crystal, symmetry, system, functional, remark, total spin population on the Hf atoms [electrons], total spin population on the O atoms [electrons], total spin population on the Sr atoms [electrons]
o-HfO2, Pca21, "Sr at the Hf position, q = -1, S = 1/2, approximately C1 symmetry", DFT-HSE06, this charge is never the stable one; the electron may be partly the host's own, -0.02, 1.00, 0.02